DFT (r2SCAN) run on rhombohedral AcNpN3 (space group R-3c, No. 167) finished: magnitude of the Np spin magnetic moment with spin-orbit coupling = 1.15 μB
DFT (r2SCAN) run on WCo2Ni (space group I4/mmm) finished: magnitude of the Co spin magnetic moment with spin-orbit coupling = 1.10 μB
r2SCAN+rVV10 run on monoclinic K3NpSn2Te6 (space group C2/m, No. 12) finished: magnitude of the Np spin magnetic moment with spin-orbit coupling = 3.13 μB
DFT (r2SCAN) run on orthorhombic CoNi4Pt (space group Imma, No. 74) finished: magnitude of the Co spin magnetic moment with spin-orbit coupling = 2.05 μB, magnitude of the Ni spin magnetic moment with spin-orbit coupling = 0.79 μB, magnitude of the Pt spin magnetic moment with spin-orbit coupling = 0.28 μB, total spin moment (SOC included) = 5.10 μB per formula unit
DFT (r2SCAN) run on orthorhombic LaHfCo10 (space group Pmmm, No. 47) finished: magnitude of the La spin magnetic moment with spin-orbit coupling = 0.26 μB, magnitude of the Hf spin magnetic moment with spin-orbit coupling = 0.33 μB, total spin moment (SOC included) = 14.90 μB per formula unit
r2SCAN+U run on Fr5Ce2F12 (space group C2/m) finished: magnitude of the Ce spin magnetic moment with spin-orbit coupling = 0.48 μB, total spin moment (SOC included) = 0.97 μB per formula unit
DFT (r2SCAN) run on monoclinic Rb3OsO4(OH)2 (space group P21/m, No. 11) finished: magnitude of the Os spin magnetic moment with spin-orbit coupling = 0.34 μB, total spin moment (SOC included) = 0.97 μB per formula unit
r2SCAN+U+rVV10 run on trigonal KHgMnBr6 (space group P-31c, No. 163) finished: magnitude of the Mn spin magnetic moment with spin-orbit coupling = 4.24 μB, total spin moment (SOC included) = 4.02 μB per formula unit
DFT (r2SCAN) run on orthorhombic NiIr5 (space group Amm2, No. 38) finished: magnitude of the Ni spin magnetic moment with spin-orbit coupling = 0.69 μB
DFT (r2SCAN) run on tetragonal Hf2FeCoIr2Al2 (space group P-4m2, No. 115) finished: magnitude of the Co spin magnetic moment with spin-orbit coupling = 1.41 μB
r2SCAN+rVV10 run on orthorhombic Li4Eu3Bi4 (space group Immm, No. 71) finished: magnitude of the Eu spin magnetic moment with spin-orbit coupling = 6.85 μB, total spin moment (SOC included) = 20.77 μB per formula unit
r2SCAN+rVV10 run on monoclinic Tl3Mn2ScTe6 (space group C2/m, No. 12) finished: magnitude of the Mn spin magnetic moment with spin-orbit coupling = 4.23 μB, total spin moment (SOC included) = 8.36 μB per formula unit